Cr4In intermetallic (I4/m, #87) by DFT-r2SCAN (remark: not the ground state; doubtful: two programs disagree under PBEsol) -> Im(ñ) at 589 nm 4.237
TaWCo8Cu2 intermetallic (P-4m2, #115), (1,1) superlattice by DFT-PBEsol (remark: doubtful: two programs disagree under PBEsol) -> Im(ñ) at 589 nm 3.952, Im(ñ) at 193 nm 2.462